Computed values

HSE06 on r2SCAN geometries run on amorphous InGaZnO4 (cooled at 270 K/ps), O atom (bonded to 2 In and 2 Zn; 3.59 Å from the defect) at an O vacancy holding one H (charge -1; as H on metal; the missing O was bonded to 1 In, 1 Ga and 1 Zn; nearest metals Zn at 1.6 Å, In at 2.0 Å, Ga at 2.5 Å, Zn at 3.1 Å and Zn at 3.5 Å) (remark: such values missed their lab check; a learned potential made the glass; it may ionize in a larger cell; metals trap two of the electrons, and in HSE06 such forms are almost never as stable as charge +1; includes a lasting rearrangement of the glass) finished: ¹⁷O QCC (C_Q) = 1.51 MHz